4H-SiC (P63mc) doped with titanium to 1.3×10²¹ cm⁻³ (2.78% of the carbon sites) (ordered array of neutral impurities on quasi-cubic (k) sites, 4 nearest-neighbor Si, pure host's r2SCAN lattice, local symmetry C1h, spin-orbit coupling neglected) was studied in HSE06 on r2SCAN geometries (remark: not checked against measurements), where its doping-induced shift of the fourth-lowest split conduction-band-edge level equals 0.705 eV and its CB-edge spectral weight in the fourth-lowest split level equals 15 %.